Within Boltzmann transport at a constant relaxation time (r2SCAN's bands fitted to HSE06's, with spin-orbit coupling), CdBe$_2$Se$_3$ (space group Fdd2) (temperature: 900, bands: hse06, doping: 20) is found to have a thermopower at 900 K for electron doping of 10²⁰ cm⁻³ within the constant scattering time approximation of -191 uV/K, an electron m*$_{cond}$ at n = 10²⁰ cm⁻³ and 900 K of 0.39 m_0, a N$_v$*K* for electrons (n = 10²⁰ cm⁻³, T = 900 K) of 2.1, a doping-optimized n-type power factor at 900 K for a 10 fs scattering time of 35.2 μW/(cm K²), an n-type PF_max (best axis, 900 K, τ = 10 fs) of 44.5 μW/(cm K²) and a peak σS² along the most favorable axis relative to σS² along the least favorable axis at equal n-type doping (900 K) of 2.2.